DFT results

## bct C [I4/mmm]
MACE-MPA-0+D3(BJ) (machine-learned potential) results
Hill-averaged shear modulus GH: 355.6 GPa
Young's modulus (Voigt–Reuss–Hill average): 834.1 GPa
C11: 991.2 GPa
C12: 160.6 GPa
C13: 89.12 GPa
C33: 1167 GPa
measured: C (diamond, Fd-3m): shear modulus 533.4 GPa (isotropic average), Young's modulus 1140 GPa (indenter)

## ordered GaP₀.₂₅As₀.₇₅ [Amm2, orthorhombic], +3% biaxial strain in the (001) plane
r2SCAN meta-GGA results
remark: without LO-TO splitting
highest Γ-point phonon frequency: 328 cm^-1

## intermetallic Ru₃RhCo₂Al₆ [Cmmm, orthorhombic], -0.8% biaxial strain in the (001) plane
r2SCAN meta-GGA results
average DOS within approximately ±0.4 eV of the Fermi level: 0.497 states/eV per atom
elastic strain energy: 2.293 meV/atom
half-trace of the in-plane stress tensor (compression negative): -3.520 GPa

## L12 Ir₃Zr
revPBE results
C44: 194.3 GPa
Voigt-Reuss-Hill Poisson ratio ν_VRH: 0.261
speed of sound (longitudinal, polycrystalline): 5.125 km s⁻¹
polycrystalline transverse sound velocity: 2.916 km s⁻¹
Debye temperature ΘD from the average sound velocity: 383.9 K